Computed values

Task: estimate the transition-state theory on r²SCAN+rVV10 result for MoF6 adsorbed on a full inhibitor layer of acetic acid (bound by AcOH → C2H3O2* + ½ H2; 5.6 per nm²) on bare TiN(100) surface (1.78 nm² supercell, gas pressure 10 Pa) (remark: not checked against measurements; each molecule is taken to wait as the bound ion; the adsorbed precursor is ionized, so this holds only at about one per cell; with estimated vibrations).
Answer: base-10 logarithm of the equilibrium fractional coverage of the intact adsorbate at 400 °C, without reactions 0.0

Q: What does scalar-relativistic CCSD(T) give for an isolated pair of neutral N and Ca atoms (lowest electronic state found, relative to the separate atoms) (remark: not checked against measurements)?
A: The interaction potential at an internuclear distance of 1 Å is 24.07 eV, the interaction potential at an internuclear distance of 1.1 Å is 14.58 eV, the interaction potential at an internuclear distance of 1.2 Å is 9.032 eV, the interaction potential at an internuclear distance of 1.3 Å is 5.571 eV, the interaction potential at an internuclear distance of 1.4 Å is 3.226 eV and the interaction potential at an internuclear distance of 1.5 Å is 1.579 eV.

Q: What does HISS give for a F_C-V_Si pair in 4H-SiC (on the hexagonal site of Si and the quasi-cubic site of C, magnetic moment 2 μB at charge +1 and 1 μB at charge 0, metastable configuration at charge 0) (remark: such values missed their lab check)?
A: The vertical emission energy for radiative electron capture at charge state +1 is 1.15 eV, the vertical electron photoionization energy of the defect in charge state 0 is 2.01 eV, the E_em^vert (h⁺ capture, initial q = 0) is 1.67 eV and the vertical optical transition energy for hole ionization at q = +1 is 2.53 eV.

Task: estimate the LAK + Boltzmann transport with a constant relaxation time result for orthorhombic Pt5Ga3 (Cmmm, #65) (r²SCAN meta-GGA geometry, axes labelled b, a, c from longest to shortest) (remark: the same calculation in r2SCAN missed its lab check on Hall coefficients for a constant mean free path; the lattice has imaginary phonons at 295 K in one or more functionals; so anisotropic that a polycrystal's value can lie far from the mean).
Answer: ordinary Hall coefficient R_0 at 295 K in a weak field parallel to a (negative for electron-like carriers) -1.39 ×10⁻¹⁰ m³/C, ordinary low-field Hall coefficient R_H for B ∥ b at 295 K (negative for electrons) -1.86 ×10⁻¹⁰ m³/C, ordinary Hall resistivity per unit field ρ_H/B at 295 K for weak B along c (negative for electron-like conduction) -0.301 ×10⁻¹⁰ m³/C and ordinary Hall coefficient R_0 in the weak-field limit at 295 K, averaged over directions (negative for electron-like carriers) -1.18 ×10⁻¹⁰ m³/C

Q: What does ωB97M-V/SMD//B3LYP-D4 with no outer waters give for the C5H11NO2S molecule in water (singlet, protonated at amine N; ligand, in any protonation state: L-methioninate)?
A: The net atomic charge of the most negative donor atom from IAO population analysis is -0.76 e and the IAO charge on the most positive H is 0.384 e.

Q: What does r2SCAN give for an O atom (bonded to 1 In and 3 Zn; 3.91 Å from the defect) at an O vacancy holding two H (charge +2; as one H on metal and a hydroxyl; the missing O was bonded to 2 In and 2 Zn; nearest metals In at 2.0 Å, Zn at 2.5 Å, In at 2.8 Å, Zn at 3.1 Å and Zn at 3.5 Å) in a-InGaZnO (In:Ga:Zn = 1:1:2) (remark: such values missed their lab check; a learned potential made the glass)?
A: The ¹⁷O quadrupolar coupling constant C_Q is -2.60 MHz and the asymmetry parameter of the nuclear quadrupole interaction is 0.43.

Task: estimate the RPBE//rev-vdW-DF2 result for the reaction CH3CHC* → CH2CHC* + H* on Si-terminated ZrSi2(021) (axes c < a < b) (remark: not checked against measurements).
Answer: reaction energy with each species adsorbed separately -0.13 eV

Q: What does LDA give for tetragonal P42/nmc Hf0.5Zr0.5O2 with Ti substituting 6.25% of the cations (Hf15Zr15Ti2O64 SQS supercell, one configuration, matched to the polar phase's (111) plane at -3% biaxial strain, own lowest-energy orientation) (remark: the same calculation in r2SCAN+rVV10 missed its lab check; the tetragonal cell is distorted, and is tetragonal only on average; linear only in small fields)?
A: The mean strain-clamped static permittivity, electronic plus ionic is 23.5, the out-of-plane static permittivity at fixed strain, fourfold axis about 55° from the film normal is 21.5, the minimum principal static dielectric constant (clamped, constant strain) is 17.3, the intermediate principal low-frequency dielectric constant at constant strain, ionic plus electronic is 24.8 and the highest principal static k value at fixed strain is 28.4.

Q: What does ωB97M-V//ωB97X-D3(BJ) give for the gas-phase dissociative electron attachment e⁻ + GaMe(NH2)2 → GaMe(NH2)⁻ + NH2 (remark: not checked against measurements)?
A: The thermodynamic threshold energy at 0 K is 2.70 eV.

Task: estimate the CCSD(T)//ωB97X-D3(BJ) result for the splitting of a free GaCl2(AsH3) molecule into neutral GaCl(AsH3) and Cl fragments (remark: not checked against measurements).
Answer: BDE(0 K) 2.20 eV

Q: What does r²SCAN+rVV10 give for Ce-substituted Pca2₁ HfO2, 12.5% of cation sites (mechanically free, single Hf28Ce4O64 SQS, monodomain, long axis as 1, polarization as 3, sign of P taken from the fluorite reference)?
A: The electronic (clamped-ion) part of the piezoelectric coefficient e33 is 0.62 C/m², the relaxed-ion minus clamped-ion piezoelectric constant e33 is -2.19 C/m² and the clamped-ion elastic constant C33 is 436 GPa.

Q: What does DD-r²SCAN give for a vacancy of Ca next to a vacancy of F in CaF2 (Fm-3m) (in its lowest form at each charge) (remark: not checked against measurements)?
A: The ΔV_rel (q = -1, E_F = E_V) is 9.9 Å³, the trace of the relaxation volume tensor for q = -1, E_F at the CBM is -1.5 Å³, the ∂E^f/∂ε_biax, (001) plane, tensile ε > 0, q = -1, E_F = VBM is -84 meV/%, the rate of change of the formation energy with uniaxial-stress tensile strain along [110], q = -1, Fermi energy at the valence band edge, lowest value over orientations is -33 meV/% and the formation energy change per unit tensile strain under [110] uniaxial stress, highest value over orientations, q = -1, E_F at the valence band maximum is -13 meV/%.

Q: What does rev-vdW-DF2 give for an α-In2Se3 homobilayer (both tetrahedrally coordinated sides at the outer surfaces) switching from AbBcA BaCcB to AbBcA CbAaC by interlayer sliding (strain: -1% biaxial, stacking order: bottom → top, anions: uppercase) (remark: not checked against measurements; a layer's own planes slip at some shifts, so it may keep its form only by symmetry; sensitive to the choice of valence shells; a change to the β form may be easier than sliding)?
A: The energy barrier for interlayer sliding is 22.20 meV per unit cell and the activation energy per unit area for layer sliding is 1.589 meV/Å².

Q: What does ωB97M-V//PBE0-D3(BJ) give for the gas-phase reaction AlMe3(py) → AlMe3 + pyridine (py: pyridine) (remark: this method missed its lab check)?
A: The bond dissociation enthalpy, ΔH_298 is 108.1 kJ/mol, the reaction free energy at 298 K and 1 bar is 58 kJ/mol, the reaction free energy at 500 K and 1 bar is 25 kJ/mol and the reaction free energy at 700 K and 1 bar is -7 kJ/mol.

Task: estimate the transition-state theory on r²SCAN+rVV10 result for the reaction imidazole → C3H3N2* + H* (by C-H scission) on clean Mo(110) (1.12 nm² supercell, gas pressure 10 Pa) (remark: this method missed its lab check on sticking probabilities; an upper limit; no saddle was found).
Answer: log10 of the reactive sticking probability at 250 °C 0.0

Task: estimate the HSE06 on r²SCAN+rVV10 geometries result for a rhombohedral-stacked MoSe2 bilayer in the AbA BcB configuration (stacking listed bottom to top, anions in uppercase, under an out-of-plane electric field D/ε0, positive pointing up, fixed atomic positions) (remark: not checked against measurements).
Answer: theoretical bandgap at an external field of -2 V/nm 1.682 eV, theoretical bandgap at an external field of 0 V/nm 1.753 eV and theoretical bandgap at an external field of 2 V/nm 1.631 eV

Q: What does PBEsol (partly with r²SCAN force constants) + T-matrix and Boltzmann transport give for O_i in 2H-AlN (defect charge q = 0, n_def = 1 × 10^20 cm^-3, orientation-averaged) (remark: the same calculation in r2SCAN missed its lab check)?
A: The κ_L (300 K, boundary MFP 20 nm) is 29.3 W/(m·K), the κ_L (300 K, boundary MFP 100 nm) is 63.2 W/(m·K) and the κ_L (300 K, boundary MFP 1000 nm) is 110 W/(m·K).

Q: What does r²SCAN+rVV10 + transition-state theory with a kT/h prefactor give for a Si dangling bond (backed by two Si and one O) near the interface of SiO2 on Si(001) (model 3) (0.7 Å into the Si from interface 2, total charge 0, reaction: Si• + H2 → Si-H + H) (remark: one path at one site in one model; the released atom ends up bonded, not free; the same calculation in HSE06 missed its lab check)?
A: The order of magnitude, log10(k/s⁻¹), of the forward rate with zero-point vibrational energy correction at 125 °C is 9.1, the order of magnitude, log10(k/s⁻¹), of the forward rate with zero-point vibrational energy correction at 400 °C is 10.9, the log10 k_r (s⁻¹, ZPE-corrected, T = 125 °C) is 8.6 and the log10 k_r (s⁻¹, ZPE-corrected, T = 400 °C) is 10.6.

Task: estimate the CCSD(T)//ωB97X-D3(BJ) result for the gas-phase protolysis MoO2F2 + HCOOH → MoO2(HCOO)F + HF (remark: the same calculation in ωB97M-V missed its lab check on transition metals' reaction enthalpies).
Answer: ΔH_rxn at 298 K -0.6 kJ/mol

Q: What does r2SCAN give for an In atom (bonded to 6 O; 3.75 Å from the defect) at an O vacancy (charge +2; the missing O was bonded to 1 In and 3 Zn; nearest metals Zn at 1.9 Å, Zn at 2.1 Å, In at 2.2 Å, Zn at 2.5 Å and Zn at 3.6 Å) in a-InGaZnO (In:Ga:Zn = 1:1:4) (remark: such values missed their lab check, which had only other elements; a learned potential made the glass)?
A: The ¹¹⁵In C_Q is -112 MHz and the asymmetry parameter of the nuclear quadrupole interaction is 0.79.

Q: What does PBEsol ΔSCF on r²SCAN+rVV10 geometries give for a surface O atom (bonded to H and 2 Hf; donating an H bond to O; level with the adsorbate-free surface's top heavy atom) beside reacted acetylacetone (enol) (split into C5H7O2 (on Hf) and H (on O)) on clean m-HfO2(001) (adsorbed at an areal density of 0.95/nm²) (remark: its lab check passed, but had no case like this; the surface is metastable, as it has a lower form; other products may be lower)?
A: The O 1s core-electron binding energy (CEBE) from the adsorbate-free substrate's vacuum level on a scale anchored to one measured line is 537.39 eV and the O 1s core-level shift with respect to the substrate line is 1.21 eV.

Q: What does DD-PBE0 on HSE06 geometries give for interstitial H in diamond cubic Si (Fd-3m) (charge 0, spin 1/2, about D3d symmetry, nucleus: Si with 4 Si at 2.34 to 2.36 Å, 3.55 Å from the atom with the most spin, mean of 6 alike) (remark: this charge is never the stable one; probably depends on the cell's size)?
A: The net spin within the atom's Voronoi cell is 0.014 electrons.

Task: estimate the harmonic transition-state theory on rev-vdW-DF2 result for the reaction CHC* → CH* + C* on Si-terminated HfSi(210) (axes b < c < a) (remark: this method missed its lab check on barriers; the surface itself rearranges).
Answer: log10 of the forward rate coefficient in s⁻¹ at 200 °C -2.9, log10 of the forward rate coefficient in s⁻¹ at 300 °C 0.0, log10 of the forward rate coefficient in s⁻¹ at 400 °C 2.0 and log10 of the reverse rate constant in s⁻¹ at 300 °C, per site at unit coverages 3.6

Task: estimate the B3LYP-D4/C-PCM with no outer waters result for aqueous [WF7(OH)]²⁻ (dodecahedral, singlet).
Answer: shortest bonded W–F distance 1.943 Å, d_max(W–F) 2.013 Å and W–O(hydroxide) bond distance 1.946 Å

Task: estimate the HISS result for a Si dangling bond (backed by three Si) near the interface of HfO2/SiO2 on Si(001) (model 2) (0.6 Å into the Si from interface 1, the upper (001) face of Si against SiO2, total charge 0, reaction: Si• + H2 → Si-H + H) (remark: one path at one site in one model; the products have a lower arrangement; the same calculation in HSE06 missed its lab check).
Answer: E_TS − E_FS 0.07 eV and ΔE = E_final − E_initial 1.04 eV

Q: What does HSE06 on r²SCAN geometries give for an O atom (neighbours Zn at 1.98 Å (which has 4 O), Zn at 2.01 Å (4 O), In at 2.15 Å (5 O), In at 2.33 Å (4 O); 3.18 Å from the defect) at an O vacancy (charge +1; the missing O was bonded to 1 In and 3 Zn; nearest metals Zn at 1.9 Å, Zn at 2.5 Å, In at 2.5 Å, Zn at 2.7 Å and Zn at 3.0 Å) in indium zinc oxide (amorphous, 1 In per 2 Zn) (remark: a learned potential made the glass; this form is never the stable one in HSE06)?
A: The s-projected atomic spin population (PAW sphere) is 0.011 electrons and the p contribution to the atom's net spin in its projector augmented-wave (PAW) sphere is 0.095 electrons.

Task: estimate the r²SCAN + transition-state theory result for an O vacancy in amorphous In-Ga-Zn oxide (In:Ga:Zn = 3:2:1) (174-atom sample no. 3) (remark: a learned potential made the glass; not checked against measurements; corrected for the glass's own relaxation).
Answer: activation energy for defect diffusion (charge +2, 100–400 °C) 0.99 eV and log10 of the Arrhenius prefactor of the diffusivity in cm²/s for charge +2 between 100 and 400 °C -2.5

Q: What does r²SCAN+rVV10 give for the removal of one surface atom as RuO4(g) on Ru(10-10) slab, initially bare, with O surface coverage of 13.1 atoms per square nanometre (0.92 nm² surface cell) (remark: not checked against measurements; an upper bound; r2SCAN+rVV10's magnetism here may be an artefact)?
A: The minimum removal energy over the sites sampled, any ligands coming from the surface is 6.67 eV.

Q: What does rev-vdW-DF2 give for CH3CNHCH on Ir(111)?
A: The q_Bader(ads) is -0.04 e, the work function change upon adsorption at one adsorbate per 1.03 nm² is -1.32 eV and the highest-frequency harmonic mode of the adsorbate is 3374 cm⁻¹.

Task: estimate the rev-vdW-DF2//r²SCAN+rVV10 result for H adatom on clean α-MoO3(010) (areal density of adsorbates: 0.77 nm⁻²) (remark: not checked against measurements).
Answer: binding energy to the surface (negative if bound) -2.99 eV and adsorption energy relative to ½ H2 -0.56 eV

Task: estimate the PBEsol result for phosphorus at the coincidence-lattice interface of rhodium (111) with the (0001) face of β-phase Si3N4 (1 solute per 1.56 nm², 25:3 surface unit cell match, twist angle 30°, Si3N4 strain 2% and 2%) (remark: the same calculation in r2SCAN missed its lab check; an idealized interface, with no sites tried inside the Si3N4; includes a transfer of charge that parted faces wouldn't have).
Answer: change in ideal work of separation per segregant atom, Rice-Wang thermodynamic model, segregant on the Si3N4 fracture surface (negative if embrittling) 2.06 eV

Task: estimate the r²SCAN+rVV10 result for MoO2Cl2 adsorbed on bare β-Ga2O3(010) (coverage 0.73 per nm², intact) (remark: not checked against measurements; the surface is metastable, as it has a lower form; at best metastable, as a reacted form is lower in r2SCAN+rVV10).
Answer: binding energy to the surface (negative if bound) -3.33 eV